Simulation summary

| compound | symmetry | functional | result |
|---|---|---|---|
| BeZnSn2Sb4 | I-42m | hybrid DFT (HSE06) | calculated least direct gap 0.57 eV |
| SbS2 | C2/m | r2SCAN+rVV10 | volume 24.1 Å³/atom |
| rock-salt SnSb | Fm-3m | DFT (r2SCAN) | least plasma energy over polarisations 8.68 eV; share of sunlight that a flat surface absorbs 16 %; plasmonic quality −ε1/ε2 at 800 nm 0.98; reflectance at 800 nm 82 %; transmittance of daylight through a film 10 nm thick 14 % |
| UO2(SO4) | I-43d | DFT (r2SCAN) | static dielectric constant 6.9 |